Calculated properties

| compound | space group | system | theory | result |
|---|---|---|---|---|
| delta′-NbN | No. 194 | (11-20) facet, 6.0 Å thin film | r2SCAN | density of states within about 0.2 eV of the Fermi level 0.569 states/eV per atom |
| As2 Li2 Mg3 Se1 | No. 123 | - | PBEsol | bulk modulus 54 GPa |